Computed values

| compound | symmetry | system | method | result | measured |
|---|---|---|---|---|---|
| CsHgSb | P213 | - | DFT (PBEsol) | density 6.52 g/cm^3 | - |
| monoclinic K2NbOBr5 | P2 | no spin | r²SCAN+rVV10 | density 3.43 g/cm^3; atomization energy per atom 3.81 eV/atom | - |
| LaBN2 | R-3m | - | r2SCAN meta-GGA | density 4.39 g/cm^3; atomization energy per atom 6.40 eV/atom | - |
| UO2(SO3) | P21/m | - | r2SCAN meta-GGA | density 5.17 g/cm^3; decomposition energy (negative if stable) 88 meV/atom; atomization energy per atom 5.58 eV/atom | - |
| orthorhombic HoFeO3 | Pnma | - | r2SCAN meta-GGA | density 8.07 g/cm^3; decomposition energy (negative if stable) -4 meV/atom | density 7.956 g/cm³ (single crystal, X-ray density, X-ray diffraction) |
| CsSb4O6Br | P6/mmm | - | r²SCAN+rVV10 | density 4.83 g/cm^3; atomization energy per atom 4.04 eV/atom | - |
| hexagonal BaMo2As2 | P-6m2 | - | r²SCAN+rVV10 | density 6.09 g/cm^3; decomposition energy (negative if stable) 65 meV/atom; atomization energy per atom 4.72 eV/atom; DOS at the Fermi level 0.43 per eV per atom | - |
| cubic RhSbS | P2_13 | - | r2SCAN meta-GGA | density 7.63 g/cm^3; decomposition energy (negative if stable) -131 meV/atom; atomization energy per atom 4.32 eV/atom | density 7.79 g/cm³ (pyrite type, 298 K, ordered, X-ray density) |
| rhombohedral CsAuZn2 | R3m | - | r²SCAN+rVV10 | density 6.69 g/cm^3; atomization energy per atom 2.19 eV/atom; DOS at the Fermi level 0.355 per eV per atom | - |
| cubic Ni3RhH4 | Pm-3m | - | r2SCAN meta-GGA | density 8.67 g/cm^3; atomization energy per atom 3.58 eV/atom; DOS at the Fermi level 0.61 per eV per atom | - |
| TiNb2B4C | R-3m | - | r2SCAN meta-GGA | density 6.34 g/cm^3; decomposition energy (negative if stable) 9 meV/atom; atomization energy per atom 7.11 eV/atom; DOS at the Fermi level 0.23 per eV per atom | - |
| orthorhombic Zr3Ga5 | Cmcm | - | r2SCAN meta-GGA | density 7.28 g/cm^3; decomposition energy (negative if stable) -4 meV/atom; atomization energy per atom 4.58 eV/atom; DOS at the Fermi level 0.34 per eV per atom | - |
| GaSCl | Pmn21 | - | r²SCAN+rVV10 | density 3.21 g/cm^3; atomization energy per atom 3.54 eV/atom | - |
| hexagonal Re3Al | P6_3/mmc | - | r2SCAN meta-GGA | density 16.61 g/cm^3; atomization energy per atom 6.58 eV/atom; DOS at the Fermi level 1.073 per eV per atom | - |
| MgInBr3 | Cmcm | - | r²SCAN+rVV10 | density 4.48 g/cm^3; decomposition energy (negative if stable) 15 meV/atom; atomization energy per atom 3.09 eV/atom | - |
| cubic LiBH4 | F-43m | - | r2SCAN meta-GGA | density 0.73 g/cm^3; decomposition energy (negative if stable) 64 meV/atom; atomization energy per atom 3.16 eV/atom | LiBH4 (Pnma): density 0.68 g/cm³ |
| hexagonal LaNiP | P6_3/mmc | - | r2SCAN meta-GGA | density 6.61 g/cm^3; decomposition energy (negative if stable) -56 meV/atom; atomization energy per atom 5.27 eV/atom; DOS at the Fermi level 0.37 per eV per atom | - |
| ThAsS | P4/nmm | - | DFT-LDA | density 8.81 g/cm^3; DOS at the Fermi level 0.34 per eV per atom | - |
| tetragonal Ru2VGa | I4/mmm | - | r2SCAN meta-GGA | density 10.06 g/cm^3; decomposition energy (negative if stable) 19 meV/atom; atomization energy per atom 5.56 eV/atom; DOS at the Fermi level 0.11 per eV per atom | - |
| monoclinic SiOSe | P2_1/c | - | r²SCAN+rVV10 | density 3.22 g/cm^3; decomposition energy (negative if stable) 97 meV/atom; atomization energy per atom 5.14 eV/atom | - |
| hexagonal LiH | P6_3/mmc | - | r²SCAN+rVV10 | density 0.71 g/cm^3; atomization energy per atom 2.43 eV/atom | LiH (Fm-3m): density 0.77 g/cm³ (293 K, approximate), cohesive energy 467.56 kJ/mol (298 K) |
| hexagonal Ti2Pd3Pt3 | P6_3/mmc | - | r2SCAN meta-GGA | density 13.94 g/cm^3; decomposition energy (negative if stable) -28 meV/atom; atomization energy per atom 5.66 eV/atom; DOS at the Fermi level 0.23 per eV per atom | - |
| cubic CaYTc4 | F-43m | - | DFT (PBE) | density 7.78 g/cm^3; decomposition energy (negative if stable) 147 meV/atom; atomization energy per atom 5.56 eV/atom; DOS at the Fermi level 0.98 per eV per atom | - |
| hexagonal HgI2 | P6_3mc | - | r²SCAN+rVV10 | density 6.29 g/cm^3; atomization energy per atom 1.45 eV/atom | HgI2 (P42/nmc): cohesive energy 1.31 eV per atom (heats of formation); HgI2 (α, tetragonal, P42/nmc): density 6.4 g/cm³ |